Computed values

ordered Zn0.5Cd0.5O(110) slab (P4/mmm), 4.6 Å thick film; DFT-PBE; workfunction 4.84 eV
ordered NbAs0.5P0.5(010) slab (Imm2), 3.4 Å thick film; DFT-PBEsol; electron affinity 4.87 eV
AuIn2 (Fm-3m), (111) surface, 3.8 Å film; DFT-r2SCAN (remark: doubtful); D(E) averaged from about 0.2 eV below to about 0.2 eV above EF 0.394 states/eV per atom
monoclinic HfO2 (P21/c), (001) surface, 5.2 Å film; DFT-PBEsol (remark: doubtful: the cells may differ in a second way, such as a distortion that only some of them made, so their differences needn't come from the stated change); electron affinity 2.96 eV; vs measured: HfO2 (phase not stated): electron affinity = 2.7 eV